W2MoS4Te2 (Cm) | rev-vdW-DF2 | hole conductivity effective mass (directional harmonic mean) 0.904 m_0
Zr$_2$HfS$_5$Te (P1, #1), (001) biaxial strain, ε = -1% | optPBE-vdW | hole conductivity effective mass (directional harmonic mean) 0.352 m_0
Mg$_3$SSe$_2$ (P3m1, #156) | r2SCAN | hole conductivity effective mass (directional harmonic mean) 0.803 m_0
HgI (dimercury diiodide) (I4/mmm, #139), at a pressure of 0.5 GPa | rev-vdW-DF2 | hole conductivity effective mass (directional harmonic mean) 0.457 m_0